crystal	symmetry	case	experiment	theory	result
SrLaFe₂O₆ (strontium lanthanum iron oxide)	#8	-	-	r2SCAN+U	density 6.10 g/cm^3; decomposition energy ΔEd (compound minus competing phases) 13 meV per atom
Ca₃La₂Ta₂N₆ (calcium lanthanum tantalum nitride)	#139	-	-	DFT (r2SCAN)	E_form -1.28 eV/atom
Lu2TeO6	Pnnm	-	-	hybrid DFT (HSE06)	net magnetic moment μ 0.00 Bohr magnetons per atom
half-Heusler LiInSn	-	-	-	HSE06 with spin-orbit coupling	Eg(HSE06) − Eg(HSE06+SOC) 0.12 eV
ZrCoRuAl	P42/mmc	-	-	DFT (r2SCAN)	maximum on-site magnetic moment 0.95 μ_B; net magnetization 0.00 T; Fermi-level spin polarization magnitude 0.0 %; ferromagnetic stabilization energy relative to the lowest competing magnetic order -25 meV per magnetic atom
Li₇Fe₄O₁₂ (lithium iron oxide)	#1	-	-	r2SCAN+U	cell volume per atom 8.8 A^3/atom
Mo3Ru3GeP2	P-62m	-	-	the learned potential PET-MAD, at its own relaxed structure and not DFT's	equilibrium volume predicted by a machine-learned interatomic potential 13.94 A^3/atom; formation energy ΔEf with structures relaxed and evaluated by a machine-learned interatomic potential -0.358 eV/atom; machine-learned force field energy above the hull of competing phases at MLFF-optimised geometries 84 meV per atom
KBaFeH₇ (potassium barium iron hydride)	#81	NSP calculation	-	DFT (r2SCAN)	E_form -0.33 eV/atom
Rb₂NaScCl₆ (rubidium sodium scandium chloride)	#225	-	-	r2SCAN+rVV10	net magnetic moment μ 0.00 Bohr magnetons per atom
Sr3N2(CN2)2	P-1	-	-	r2SCANh	net magnetic moment μ 0.00 Bohr magnetons per atom
BaCu₄AlGe₃ (barium copper aluminum germanide)	#63	-	-	DFT (r2SCAN)	density 6.72 g/cm^3; energy of cohesion 3.88 eV/atom; total density of states (TDOS) at EF 0.322 per eV per atom
(N2S3)(AsF6)2	C2	-	-	r2SCAN+D4	E_form -1.59 eV/atom
arsenic (As)	#146	-	As (yellow): formation enthalpy = 3.53 kcal/mol (298 K, relative to gray As)	r2SCAN+rVV10	E_form 0.11 eV/atom
TlAsTe2	P-3m1	-	-	r2SCAN+rVV10	cell volume per atom 30.5 A^3/atom
dicalcium plumbide (Ca₂Pb)	#62	-	-	r2SCAN+rVV10	cell volume per atom 32.0 A^3/atom
(310)-oriented CsCl-type ruthenium aluminide surface	-	-	-	DFT (r2SCAN)	surface formation energy 2.71 J m-2